1. Nb4Pt5Ge5 in C2, neutral missing Pt atom (v_Pt) (8-fold site), supercell of 28 atoms: optB88-vdW calculated widest gap in the density of states around EF 0.610 eV, calculated occupied-unoccupied gap 0.610 eV